Computed values

compound; symmetry; functional; formation energy per atom [eV per atom]
PdPtZn3; Cmcm, orthorhombic; r²SCAN; -0.50